First-principles data

HSE06 hybrid DFT predicts that a film, in (110) orientation, of AlP (about 8 Å thick, with arsenic in place of the outermost phosphorus) has a calculated energy band gap of 1.9 eV.
PBE0 gives trigonal ordered Hg₀.₅Zn₀.₅Te [P3m1, #156] a calculated energy band gap of 1.4 eV.
rev-vdW-DF2 predicts that an atomically thin sheet of orthorhombic ordered W₀.₅Mo₀.₅Te₂ [Pmma, #51] (N = 3 layers) has an average nearest-neighbor distance of 2.732 angstrom, a vertical distance between the top and bottom atoms of 17.72 angstrom and a mean interlayer spacing ⟨d⟩ of 7.042 angstrom.
PBE+D3(BJ) predicts that an atomically thin sheet of monoclinic ordered In₀.₇₅Ga₀.₂₅Se [Cm, #8] (N = 2 layers) (remark: doubtful) has an E_vac − E_VBM of 5.7 eV.
BLYP predicts that zincblende CdSe [F-43m, #216] has a highest Γ-point phonon frequency of the simulation cell of 173.9 cm-1.
DFT-LDA predicts that a (111)-oriented surface of CaF2-type NiSi₂ (6.3-Å-thick slab) has an E_vac − E_F of 4.8 eV. As measured, NiSi2 (Fm-3m) has a work function of 5.03 eV.
r2SCAN meta-GGA gives cubic Li₃TlTe₃ [Pm-3m, #221] a bulk modulus B of 28 GPa.
GGA-PBEsol gives the Cd_In defect (site 3 of 3) in rhombohedral In₃Ga₃PAs₅ [R3, #146] (site fraction 1/12) a calculated energy gap between occupied and unoccupied states of 0.000 eV.